First-principles data

* ordered Sn0.1Si0.4Ge0.5 (I-4m2): HSE06 calculated band gap 0.89 eV